Calculated properties

Task: estimate the optB88-vdW//rev-vdW-DF2 result for N(CH3)2-precovered Mo(321) (3.6 N(CH3)2 per nm²) with adsorbed NH2 (1.11 nm² cell) (remark: the same calculation in rev-vdW-DF2 missed its lab check on clean surfaces).
Answer: reaction energy of formation from gaseous NH3 and gaseous H2 -1.22 eV and ΔΔE_ads vs. clean surface (positive = weaker binding) 0.53 eV

Task: estimate the G0W0@ωB97X-D3(BJ)//ωB97X-D3(BJ) result for gaseous Mn(OH)(acac) (name: (acetylacetonato)(hydroxo)manganese) (remark: not checked against measurements).
Answer: E_B of occupied level 7 (numbered from the HOMO, degenerate levels grouped) 10.6 eV, E_B of occupied level 8 (numbered from the HOMO, degenerate levels grouped) 11.0 eV, E_B of occupied level 9 (numbered from the HOMO, degenerate levels grouped) 11.4 eV, E_B of occupied level 10 (numbered from the HOMO, degenerate levels grouped) 11.5 eV, E_B of occupied level 11 (numbered from the HOMO, degenerate levels grouped) 11.7 eV and E_B of occupied level 12 (numbered from the HOMO, degenerate levels grouped) 12.2 eV

Task: estimate the r²SCAN result for an H interstitial near the interface of fully strained In0.5Ga0.5P on GaAs(001) (5.3 Å into the In0.5Ga0.5P from interface 1, bonded to 1 P at charge +1, bonded to 1 Ga at charge -1, Fermi level at the VBM of GaAs, against H2 molecules) (remark: one site in one model; its depth differs with its charge; not checked against measurements).
Answer: formation energy, charge state +1 0.86 eV and formation energy, charge state -1 2.13 eV

Task: estimate the PBE0-D3(BJ) on r²SCAN+rVV10 geometries result for the reaction Si-O + HBr → Si-Br + H-O of one molecule with one Si-O bond in amorphous SiO2 of ordinary density, built by bond switching (at one 1.62 Å bond picked for a low transition state, with the attacked Si bonded to 4 O, and the leaving O to 2 Si at an angle of 122° to the bond) (remark: the glass is a bond-switching model).
Answer: theoretical band gap E_g at Γ of the pristine host (no molecule present) 8.31 eV and theoretical HOMO–LUMO gap of the reactant-complex cell at Γ 7.03 eV

Q: What does RPBE on r²SCAN geometries give for Sc migration by the vacancy mechanism in Ag [Fm-3m] (on Ag's site, paired with a vacancy of Ag) (remark: the same calculation in r2SCAN missed its lab check on differences between solutes)?
A: The Q with thermal equilibrium vacancies is 1.20 eV and the Q at fixed vacancy concentration is 0.56 eV.

Task: estimate the DD-r²SCAN result for a Bi(Ge)-P(Ge) pair in Ge (germanium) (net spin 1 μB at charge +1 and 0 μB at charge 0) (remark: one charge is never the lowest (negative U); it has rearranged away from the named sites; one vibration describes it poorly; such barriers missed their lab check, and real ones can be far lower).
Answer: classical hole capture barrier at charge 0 from the configuration coordinate diagram 0.09 eV

Task: estimate the DD-RSH-CAM + a hydrogenic model with r²SCAN's band mass result for N on Te's site in rhombohedral Bi2Te3 [R-3m] (on the 6c site with 3 Bi + 2 Te neighbours at a mean 3.36 Å) (remark: spin-orbit coupling matters here, and is left out; this method missed its lab check).
Answer: (0/1−) CTL above the VBM 0.00 eV and (0/1−) CTL below the CBM 0.70 eV

Q: What does PBE0-D3(BJ) on r²SCAN+rVV10 geometries give for one H2 molecule in amorphous-phase ZrSiO4 (at one cell's lowest site, centred 2.33 Å from the nearest atom of the undisturbed glass, closest contact H to O 2.07 Å) (remark: not checked against measurements; a learned potential made the glass)?
A: The solution energy E_sol (gas-phase reference, negative = bound) is -0.15 eV.

Q: What does HSE06 on r²SCAN+rVV10 geometries give for an α-In2Se3-type monolayer of AlGaSSe2 (Se-Al-S-Ga-Se from the bottom) (relaxed from a polar start, fourfold metal below and sixfold above) (remark: not checked against measurements; the polar form has no barrier to reversal; another form is lower than the polar one)?
A: The valence-band maximum (VBM) at Γ vs. vacuum above the slab is -6.832 eV and the conduction band minimum at M relative to the top vacuum level is -4.663 eV.

Task: estimate the HSE06 on r²SCAN geometries result for MgZnO2 (Pmc21) with Nb replacing 12.5% of the Zn atoms, i.e. 2.6×10²¹ Nb atoms per cm³ (ordered alloy, periodic array of neutral dopants, at the undoped r2SCAN lattice, site symmetry m, no spin-orbit coupling) (remark: not checked against measurements; the host is distorted throughout the cell; another form is close in energy, and other methods may prefer it).
Answer: M_tot per dopant 1 Bohr magnetons, atom-resolved magnetic moment M(Nb) 0.79 Bohr magnetons and magnetic moment μ_NN on the neighbors of Nb 0.02 Bohr magnetons

Q: What does HSE06 give for Mn on Ga's site next to interstitial H in wurtzite GaN [P63mc] (charge +1, spin 2, about Cs symmetry, nucleus: Ga with 4 N at 1.94 to 1.97 Å, 3.34 Å from the atom with the most spin, mean of 2 alike) (remark: the isotropic part lacks core polarization)?
A: The Fermi contact term for ⁶⁹Ga is 21.1 MHz and the ⁶⁹Ga anisotropic hyperfine parameter b (A∥ = a + 2b) is 1.19 MHz.

Q: What does r²SCAN+rVV10 + harmonic transition-state theory on rescaled rev-vdW-DF2 geometries and vibrations give for inward transport of H at the Si-terminated hexagonal MoSi2(10-11) surface (1.4 H atoms/nm², from its most stable site on the surface to that up to 2.15 Å deep, no tunneling) (remark: not checked against measurements)?
A: The log₁₀(k/s⁻¹) at 200 °C is 1.0, the log₁₀(k/s⁻¹) at 300 °C is 3.2 and the log₁₀(k/s⁻¹) at 400 °C is 4.8.